r²SCAN's bands fitted to HSE06's (with spin-orbit coupling) run on orthorhombic In4Se2S (Pnnm, No. 58), temperature: 300, bands: hse06, carriers: electrons, doping: 19 finished: Eg of the adopted band structure in HSE06 with spin-orbit interaction = 0.61 eV
r²SCAN's bands fitted to HSE06's (with spin-orbit coupling) run on NaAgIn2Se4 (P2/c) finished: Eg of the adopted band structure in HSE06 with spin-orbit interaction = 0.83 eV
r²SCAN's bands fitted to HSE06's (with spin-orbit coupling) run on AgCu2PSe4 (I-42m), temperature: 600, bands: hse06, carriers: holes, doping: 19 finished: Eg of the adopted band structure in HSE06 with spin-orbit interaction = 1.22 eV
r²SCAN's bands fitted to HSE06's (with spin-orbit coupling) run on tetragonal CuBeAuGeTe4 (I-4, No. 82), temperature: 600, bands: hse06, carriers: electrons, doping: 19 finished: Eg of the adopted band structure in HSE06 with spin-orbit interaction = 0.67 eV
r²SCAN's bands fitted to HSE06's (with spin-orbit coupling) run on monoclinic Mg2Ni3O8 (C2/m, No. 12) finished: Eg of the adopted band structure in HSE06 with spin-orbit interaction = 2.60 eV
r²SCAN's bands fitted to HSE06's (with spin-orbit coupling) run on K2InGaSn4 (P212121) finished: Eg of the adopted band structure in HSE06 with spin-orbit interaction = 0.82 eV
r²SCAN's bands fitted to HSE06's (with spin-orbit coupling) run on ternary skutterudite Ge3Ir2Se3 (R-3) finished: Eg of the adopted band structure in HSE06 with spin-orbit interaction = 1.42 eV
r²SCAN's bands fitted to HSE06's (with spin-orbit coupling) run on BiGeTe3 (Cmc21), temperature: 900, bands: hse06, carriers: holes, doping: 19 finished: Eg of the adopted band structure in HSE06 with spin-orbit interaction = 0.20 eV
r²SCAN's bands fitted to HSE06's (with spin-orbit coupling) run on monoclinic barium bismuthate (C2/m, No. 12), temperature: 900, bands: hse06, carriers: holes, doping: 19 finished: Eg of the adopted band structure in HSE06 with spin-orbit interaction = 0.59 eV
r²SCAN's bands fitted to HSE06's (with spin-orbit coupling) run on tetragonal vanadia (P4/n, No. 85), temperature: 900, bands: hse06, carriers: electrons, doping: 19 finished: Eg of the adopted band structure in HSE06 with spin-orbit interaction = 2.56 eV
r²SCAN's bands fitted to HSE06's (with spin-orbit coupling) run on tetragonal TlCuO (I-4m2, No. 119), temperature: 300, bands: hse06, carriers: holes, doping: 19 finished: Eg of the adopted band structure in HSE06 with spin-orbit interaction = 1.38 eV
r²SCAN's bands fitted to HSE06's (with spin-orbit coupling) run on hexagonal disilicon tritelluride (P6_122, No. 178) finished: Eg of the adopted band structure in HSE06 with spin-orbit interaction = 2.46 eV